First-principles data

Formula	Symmetry	Case	Theory	N(E) within ~0.4 eV of EF [states/eV per atom]
Ca2Ir3AuGe4	P-4m2	neutral Ca vacancy, 40-atom cell	DFT-HSE06	0.460
D024 TiPd3	P63/mmc	-	vdW-DF-cx	0.527